Simulation summary

* CsRbTe3 (Cmc21), (110) surface, 20.5 Å film: TASK theoretical smallest direct gap 1.385 eV
* BaPb₂C₂O₆F₂ (R-3m), sheet, 3 layers: BEEF-vdW theoretical smallest direct gap 3.589 eV
* GeSi₂ (110) (I4₁/amd), 9.6 Å film, hydrogen-capped: HISS theoretical smallest direct gap 2.213 eV
* BaZrP₂ (11-20) (R-3m), 3.9 Å film: GGA-PBEsol theoretical smallest direct gap 1.006 eV